Calculated properties

At the HISS level, Sr₂Bi₂Se₇ (space group Imma) shows a volume of 30.3 Å³/atom.